Computed values

- h-BN (P63/mmc), N on B's site next to interstitial H, at the measured lattice, charge 0, spin 1/2, about Cs symmetry, nucleus: B with 3 N at 1.43 to 1.44 Å, 2.44 Å from the atom with the most spin, mean of 2 alike: hybrid DFT (HSE06) (remark: in a test radical the isotropic part was over 25% off the all-electron value) principal ¹¹B hyperfine coupling constant of smallest magnitude 9.08 MHz, intermediate-magnitude principal value of the ¹¹B hyperfine tensor 10.2 MHz, principal ¹¹B hyperfine coupling constant with the largest absolute value 17.8 MHz, core-polarization correction to the ¹¹B Fermi-contact hyperfine coupling -1.54 MHz
- wurtzite AlN, Ge_Al-B_Al complex, charge 0, spin 1/2, about C1 symmetry, nucleus: B with 4 N at 1.58 to 1.69 Å, part of the defect, 3.14 Å from the atom with the most spin: hybrid DFT (HSE06) (remark: this charge is never the stable one; in a test radical the isotropic part was over 25% off the all-electron value) principal ¹¹B hyperfine coupling constant of smallest magnitude 21.0 MHz, intermediate-magnitude principal value of the ¹¹B hyperfine tensor 21.5 MHz, principal ¹¹B hyperfine coupling constant with the largest absolute value 29.5 MHz, core-polarization correction to the ¹¹B Fermi-contact hyperfine coupling -1.18 MHz